Computed values

zinc at the coincidence-lattice interface between Ru(0001) and the N-terminated (0001) face of WC-type TaN, most stable site, one solute atom per 1.01 nm², matched at 16:13 surface cells, rotated by 13.9°, TaN strained by 2.2% and 2.2% by r2SCAN (remark: an idealized interface, with no sites tried inside the TaN) → solute-to-nearest-N distance for the Zn solute 2.16 Å, solute-to-nearest-Ru distance for the Zn solute 2.64 Å, solute-to-nearest-Ta distance for the Zn solute 2.97 Å, QTAIM charge of the Zn solute 0.62 e, Voronoi polyhedral volume of the Zn solute atom 13.0 Å³